{"formula": "VTi2WS8", "sg": "Cmm2", "case": "(001)-plane biaxial strain: +1.2%", "xc": "r²SCAN", "distance from Ti to its farthest first-shell neighbor [angstrom]": 2.517, "strain along the (001) plane normal [%]": -0.859}
{"formula": "Ti3Hf4N7", "sg": "C2/m", "case": "ε_[010] = -1%, uniaxial", "xc": "r²SCAN", "distance from Ti to its farthest first-shell neighbor [angstrom]": 2.291, "mean transverse strain ε_trans [%]": 0.251}
{"formula": "MoTiTe4", "sg": "C2/m", "case": "ε_[010] = -2%, uniaxial", "xc": "rev-vdW-DF2", "distance from Ti to its farthest first-shell neighbor [angstrom]": 2.784, "mean transverse strain ε_trans [%]": 0.531}
{"formula": "Pt2Ti2GeSi", "sg": "Pmn2_1", "case": "ε_[010] = -1%, uniaxial", "xc": "r²SCAN", "distance from Ti to its farthest first-shell neighbor [angstrom]": 3.378, "mean transverse strain ε_trans [%]": 0.298}